Simulation summary

Within DFT (PBEsol), a nanosheet of ReMoTe4 is found to have a work function of 4.46 eV.